DFT results

MgInAlSiAs4 in I-4 (light: lamp, lifetime: 1, gap: HSE06, bands: semilocal) was studied in a photovoltaic cell's simulation (drift-diffusion, with HSE06's gap and AMSET on r2SCAN's bands), where its PCE under the lamp equals 23.2 %, its PV cell open circuit voltage under lamp irradiation equals 0.93 V, its short-circuit photocurrent normalised to incident optical power from the lamp equals 315 mA/W and its PV cell fill factor in lamplight equals 79 %.